First-principles data

Formula; Case; Theory; Remark; Reaction energy (from the separated reactants to the adsorbed products) [eV]
clean Ru(0001); "reaction AlMe2(OiPr) → AlMe(OiPr)* + Me* (AlMe2(OiPr) = isopropoxodimethylaluminium) at a full inhibitor layer of butanethiol (bound by BuSH → C4H9S* + ½ H2; 5.7 per nm²), slab cell with a surface area of 1.57 nm²"; optB88-vdW//r2SCAN+rVV10; "not checked against measurements; the inhibitors move aside, over an unknown barrier"; 1.62